{"formula": "antipolar orthorhombic (Pbca) ZrO2 with Sc on 12.5% of the cation sites and compensating vacancies on 3.12% of the O sites", "case": "clamped to the polar phase's (001) plane at +2% biaxial strain, in its own lowest orientation, one quasi-random Zr28Sc4O62 cell", "xc": "DFT (PBEsol)", "remark": "not checked against measurements", "shortest edge of the pseudocubic cell [Å]": 4.964, "middle edge of the pseudocubic cell [Å]": 5.154, "longest edge of the pseudocubic cell [Å]": 5.323}
{"formula": "polar orthorhombic (Pca21) HfO2 with Y on 12.5% of the cation sites and compensating vacancies on 3.12% of the O sites", "case": "clamped to the polar phase's (001) plane at +2% biaxial strain, in its own lowest orientation, one quasi-random Hf28Y4O62 cell", "xc": "r2SCAN meta-GGA", "remark": "not checked against measurements", "shortest edge of the pseudocubic cell [Å]": 5.018, "middle edge of the pseudocubic cell [Å]": 5.170, "longest edge of the pseudocubic cell [Å]": 5.367}
{"formula": "P21/c Hf0.5Zr0.5O2 with 18.8% of the cations replaced by Pr, charge-balanced by O vacancies at 4.69% site concentration", "case": "stress-free, one quasi-random Hf13Zr13Pr6O61 cell", "xc": "DFT-LDA", "remark": "not checked against measurements; the monoclinic phase is strongly distorted", "shortest edge of the pseudocubic cell [Å]": 5.174, "middle edge of the pseudocubic cell [Å]": 5.210, "longest edge of the pseudocubic cell [Å]": 5.307}
{"formula": "Pbcn-phase HfO2 with Y and Ta substituting 6.25% and 6.25% of the cations, respectively", "case": "clamped to the polar phase's (001) plane at -2% biaxial strain, in its own lowest orientation, one quasi-random Hf28Y2Ta2O64 cell", "xc": "DFT (PBEsol)", "remark": "not checked against measurements", "shortest edge of the pseudocubic cell [Å]": 4.929, "middle edge of the pseudocubic cell [Å]": 5.130, "longest edge of the pseudocubic cell [Å]": 5.738}
{"formula": "monoclinic HfO2 (P21/c) alloyed with Sr and Nb at 3.12% and 6.25% of the metal sites, respectively", "case": "stress-free, one quasi-random Hf29Nb2SrO64 cell", "xc": "r2SCAN+rVV10", "remark": "not checked against measurements", "shortest edge of the pseudocubic cell [Å]": 5.097, "middle edge of the pseudocubic cell [Å]": 5.195, "longest edge of the pseudocubic cell [Å]": 5.259}
{"formula": "antipolar orthorhombic Hf0.5Zr0.5O2 (space group Pbca) in which scandium substitutes for 6.25% of the cations and hydrogen for 3.12% of the anions", "case": "stress-free, one quasi-random Hf15Zr15Sc2O62H2 cell", "xc": "DFT (PBEsol)", "remark": "not checked against measurements", "shortest edge of the pseudocubic cell [Å]": 5.003, "middle edge of the pseudocubic cell [Å]": 5.061, "longest edge of the pseudocubic cell [Å]": 5.223}
{"formula": "antipolar orthorhombic (Pbca) ZrO2 with N on 3.12% of the anion sites and F on 3.12% of the anion sites", "case": "stress-free, Zr32O60N2F2 cell", "xc": "DFT (PBEsol)", "remark": "not checked against measurements", "shortest edge of the pseudocubic cell [Å]": 5.034, "middle edge of the pseudocubic cell [Å]": 5.089, "longest edge of the pseudocubic cell [Å]": 5.247}
{"formula": "Mg-substituted Pbca Hf0.75Zr0.25O2 (antipolar orthorhombic), Mg/(all cations) = 6.25%, compensating O vacancy site fraction = 3.12%", "case": "stress-free, one quasi-random Hf23Zr7Mg2O62 cell", "xc": "DFT-LDA", "remark": "not checked against measurements", "shortest edge of the pseudocubic cell [Å]": 4.962, "middle edge of the pseudocubic cell [Å]": 5.033, "longest edge of the pseudocubic cell [Å]": 5.143}
{"formula": "vacancy-compensated Y-doped Pca2₁ Hf0.5Zr0.5O2, Y on 12.5% of cation sites and vacancies on 3.12% of O sites", "case": "clamped to the polar phase's (001) plane at 0% biaxial strain, in its own lowest orientation, one quasi-random Hf14Zr14Y4O62 cell", "xc": "r2SCAN+rVV10", "remark": "not checked against measurements", "shortest edge of the pseudocubic cell [Å]": 5.079, "middle edge of the pseudocubic cell [Å]": 5.127, "longest edge of the pseudocubic cell [Å]": 5.255}
{"formula": "vacancy-compensated Sr-doped Pca2₁ Hf0.5Zr0.5O2, Sr on 6.25% of cation sites and vacancies on 3.12% of O sites", "case": "clamped to the polar phase's (111) plane at 0% biaxial strain, in its own lowest orientation, one quasi-random Hf15Zr15Sr2O62 cell", "xc": "DFT-LDA", "remark": "not checked against measurements", "shortest edge of the pseudocubic cell [Å]": 5.003, "middle edge of the pseudocubic cell [Å]": 5.064, "longest edge of the pseudocubic cell [Å]": 5.215}
{"formula": "monoclinic (P21/c) ZrO2 with Ca on 6.25% of the cation sites and Ta on 12.5% of the cation sites", "case": "stress-free, one quasi-random Zr26Ta4Ca2O64 cell", "xc": "r2SCAN meta-GGA", "remark": "not checked against measurements", "shortest edge of the pseudocubic cell [Å]": 5.149, "middle edge of the pseudocubic cell [Å]": 5.219, "longest edge of the pseudocubic cell [Å]": 5.318}
{"formula": "monoclinic Hf0.5Zr0.5O2 (P21/c) alloyed with Al and P at 6.25% and 6.25% of the metal sites, respectively", "case": "stress-free, one quasi-random Hf14Zr14Al2P2O64 cell", "xc": "r2SCAN meta-GGA", "remark": "not checked against measurements; a more distorted form of the stress-free monoclinic phase is lower", "shortest edge of the pseudocubic cell [Å]": 5.130, "middle edge of the pseudocubic cell [Å]": 5.172, "longest edge of the pseudocubic cell [Å]": 5.343}
{"formula": "La/W co-doped tetragonal HfO2 (P42/nmc) with 6.25% La and 3.12% W on the cation sites", "case": "stress-free, one quasi-random Hf29La2WO64 cell", "xc": "HSE06 hybrid DFT", "remark": "not checked against measurements; the tetragonal cell is distorted, and is tetragonal only on average", "shortest edge of the pseudocubic cell [Å]": 5.101, "middle edge of the pseudocubic cell [Å]": 5.114, "longest edge of the pseudocubic cell [Å]": 5.238}
{"formula": "(Mg, W):Hf0.5Zr0.5O2, antipolar orthorhombic Pbca, Mg/(all cations) = 3.12%, W/(all cations) = 3.12%", "case": "stress-free, one quasi-random Hf15Zr15MgWO64 cell", "xc": "r2SCAN meta-GGA", "remark": "not checked against measurements", "shortest edge of the pseudocubic cell [Å]": 5.018, "middle edge of the pseudocubic cell [Å]": 5.075, "longest edge of the pseudocubic cell [Å]": 5.237}
{"formula": "polar orthorhombic (Pca21) ZrO2 with Ga on 6.25% of the cation sites and compensating vacancies on 1.56% of the O sites", "case": "clamped to the polar phase's (001) plane at +1% biaxial strain, in its own lowest orientation, one quasi-random Zr30Ga2O63 cell", "xc": "r2SCAN meta-GGA", "remark": "not checked against measurements", "shortest edge of the pseudocubic cell [Å]": 5.039, "middle edge of the pseudocubic cell [Å]": 5.112, "longest edge of the pseudocubic cell [Å]": 5.333}
{"formula": "vacancy-compensated Gd-doped Pca2₁ HfO2, Gd on 6.25% of cation sites and vacancies on 1.56% of O sites", "case": "clamped to the polar phase's (111) plane at +2% biaxial strain, in its own lowest orientation, one quasi-random Hf30Gd2O63 cell", "xc": "r2SCAN+rVV10", "remark": "not checked against measurements", "shortest edge of the pseudocubic cell [Å]": 5.081, "middle edge of the pseudocubic cell [Å]": 5.110, "longest edge of the pseudocubic cell [Å]": 5.293}
{"formula": "antipolar orthorhombic (Pbca) ZrO2 with Mg on 3.12% of the cation sites and Ta on 6.25% of the cation sites", "case": "stress-free, one quasi-random Zr29Ta2MgO64 cell", "xc": "r2SCAN meta-GGA", "remark": "not checked against measurements", "shortest edge of the pseudocubic cell [Å]": 5.030, "middle edge of the pseudocubic cell [Å]": 5.086, "longest edge of the pseudocubic cell [Å]": 5.254}
{"formula": "(Al, Mo):ZrO2, antipolar orthorhombic Pbca, Al/(all cations) = 12.5%, Mo/(all cations) = 6.25%", "case": "stress-free, one quasi-random Zr26Al4Mo2O64 cell", "xc": "r2SCAN+rVV10", "remark": "not checked against measurements", "shortest edge of the pseudocubic cell [Å]": 4.986, "middle edge of the pseudocubic cell [Å]": 5.038, "longest edge of the pseudocubic cell [Å]": 5.206}
{"formula": "Zn/W co-doped tetragonal Hf0.5Zr0.5O2 (P42/nmc) with 6.25% Zn and 6.25% W on the cation sites", "case": "stress-free, one quasi-random Hf14Zr14Zn2W2O64 cell", "xc": "DFT-LDA", "remark": "not checked against measurements", "shortest edge of the pseudocubic cell [Å]": 5.009, "middle edge of the pseudocubic cell [Å]": 5.014, "longest edge of the pseudocubic cell [Å]": 5.149}
{"formula": "vacancy-compensated Ba-doped Pca2₁ ZrO2, Ba on 6.25% of cation sites and vacancies on 3.12% of O sites", "case": "clamped to the polar phase's (001) plane at 0% biaxial strain, in its own lowest orientation, one quasi-random Zr30Ba2O62 cell", "xc": "DFT (PBEsol)", "remark": "not checked against measurements", "shortest edge of the pseudocubic cell [Å]": 5.049, "middle edge of the pseudocubic cell [Å]": 5.131, "longest edge of the pseudocubic cell [Å]": 5.299}
{"formula": "monoclinic HfO2 (P21/c) alloyed with La and P at 6.25% and 6.25% of the metal sites, respectively", "case": "stress-free, one quasi-random Hf28La2P2O64 cell", "xc": "r2SCAN meta-GGA", "remark": "not checked against measurements", "shortest edge of the pseudocubic cell [Å]": 5.171, "middle edge of the pseudocubic cell [Å]": 5.189, "longest edge of the pseudocubic cell [Å]": 5.381}
{"formula": "Hf0.5Zr0.5O2:Al,H (P21/c monoclinic) with 6.25% cation-site Al and 3.12% anion-site H", "case": "stress-free, one quasi-random Hf15Zr15Al2O62H2 cell", "xc": "HSE06 hybrid DFT", "remark": "not checked against measurements", "shortest edge of the pseudocubic cell [Å]": 5.138, "middle edge of the pseudocubic cell [Å]": 5.149, "longest edge of the pseudocubic cell [Å]": 5.293}
{"formula": "monoclinic (P21/c) ZrO2 with Al on 6.25% of the cation sites and H on 3.12% of the anion sites", "case": "stress-free, one quasi-random Zr30Al2O62H2 cell", "xc": "r2SCAN+rVV10", "remark": "not checked against measurements", "shortest edge of the pseudocubic cell [Å]": 5.137, "middle edge of the pseudocubic cell [Å]": 5.181, "longest edge of the pseudocubic cell [Å]": 5.290}
{"formula": "La-substituted Pbca Hf0.75Zr0.25O2 (antipolar orthorhombic), La/(all cations) = 6.25%, compensating O vacancy site fraction = 1.56%", "case": "stress-free, one quasi-random Hf23Zr7La2O63 cell", "xc": "DFT (PBEsol)", "remark": "not checked against measurements", "shortest edge of the pseudocubic cell [Å]": 5.027, "middle edge of the pseudocubic cell [Å]": 5.096, "longest edge of the pseudocubic cell [Å]": 5.254}
{"formula": "antipolar orthorhombic (Pbca) HfO2 with Nd on 6.25% of the cation sites and compensating vacancies on 1.56% of the O sites", "case": "clamped to the polar phase's (001) plane at -2% biaxial strain, in its own lowest orientation, one quasi-random Hf30Nd2O63 cell", "xc": "r2SCAN meta-GGA", "remark": "not checked against measurements", "shortest edge of the pseudocubic cell [Å]": 4.953, "middle edge of the pseudocubic cell [Å]": 5.169, "longest edge of the pseudocubic cell [Å]": 5.267}
{"formula": "antipolar orthorhombic (Pbca) ZrO2 with La on 6.25% of the cation sites and compensating vacancies on 1.56% of the O sites", "case": "clamped to the polar phase's (001) plane at +3% biaxial strain, in its own lowest orientation, one quasi-random Zr30La2O63 cell", "xc": "DFT-LDA", "remark": "not checked against measurements", "shortest edge of the pseudocubic cell [Å]": 4.889, "middle edge of the pseudocubic cell [Å]": 5.193, "longest edge of the pseudocubic cell [Å]": 5.396}
{"formula": "cation–anion co-doped tetragonal Hf0.5Zr0.5O2 (P42/nmc) with Al on 6.25% of cation sites and F on 3.12% of anion sites", "case": "stress-free, one quasi-random Hf15Zr15Al2O62F2 cell", "xc": "DFT-LDA", "remark": "not checked against measurements", "shortest edge of the pseudocubic cell [Å]": 5.005, "middle edge of the pseudocubic cell [Å]": 5.009, "longest edge of the pseudocubic cell [Å]": 5.120}
{"formula": "P42/nmc Hf0.5Zr0.5O2 with 3.12% of the anion sites occupied by N and 3.12% by F", "case": "stress-free, one quasi-random Hf16Zr16O60N2F2 cell", "xc": "HSE06 hybrid DFT", "remark": "not checked against measurements; the tetragonal cell is distorted, and is tetragonal only on average", "shortest edge of the pseudocubic cell [Å]": 5.086, "middle edge of the pseudocubic cell [Å]": 5.097, "longest edge of the pseudocubic cell [Å]": 5.222}
{"formula": "tetragonal (P42/nmc) ZrO2 with Sr on 6.25% of the cation sites and Nb on 12.5% of the cation sites", "case": "stress-free, one quasi-random Zr26Nb4Sr2O64 cell", "xc": "DFT-LDA", "remark": "not checked against measurements; the tetragonal cell is distorted, and is tetragonal only on average", "shortest edge of the pseudocubic cell [Å]": 5.049, "middle edge of the pseudocubic cell [Å]": 5.064, "longest edge of the pseudocubic cell [Å]": 5.129}
{"formula": "Sc-substituted Pbca HfO2 (antipolar orthorhombic), Sc/(all cations) = 6.25%, compensating O vacancy site fraction = 1.56%", "case": "clamped to the polar phase's (001) plane at +3% biaxial strain, in its own lowest orientation, one quasi-random Hf30Sc2O63 cell", "xc": "DFT (PBEsol)", "remark": "not checked against measurements", "shortest edge of the pseudocubic cell [Å]": 4.878, "middle edge of the pseudocubic cell [Å]": 5.168, "longest edge of the pseudocubic cell [Å]": 5.378}
{"formula": "monoclinic ZrO2 (P21/c) alloyed with Mg and W at 6.25% and 6.25% of the metal sites, respectively", "case": "stress-free, one quasi-random Zr28Mg2W2O64 cell", "xc": "DFT (PBEsol)", "remark": "not checked against measurements", "shortest edge of the pseudocubic cell [Å]": 5.110, "middle edge of the pseudocubic cell [Å]": 5.186, "longest edge of the pseudocubic cell [Å]": 5.279}
{"formula": "vacancy-compensated La-doped Pca2₁ HfO2, La on 12.5% of cation sites and vacancies on 3.12% of O sites", "case": "clamped to the polar phase's (001) plane at -2% biaxial strain, in its own lowest orientation, one quasi-random Hf28La4O62 cell", "xc": "DFT (PBEsol)", "remark": "not checked against measurements", "shortest edge of the pseudocubic cell [Å]": 4.989, "middle edge of the pseudocubic cell [Å]": 5.156, "longest edge of the pseudocubic cell [Å]": 5.309}